First-principles data

compound, symmetry, system, functional, remark, ΔE_sub [eV]
ordered NbAs0.5P0.5, "C2, #5", "Hf at the Nb position (HfNb) (site 5 of 5), 1 out of 16", HSE06, doubtful: it includes the strain energy of another functional's geometry, -0.2
Hf3VS8, P2/m, "Nb substituting for Hf (site 1 of 3), 1 in 6", PET-OMat-S (machine-learned potential), doubtful: it includes the strain energy of another functional's geometry, 2.0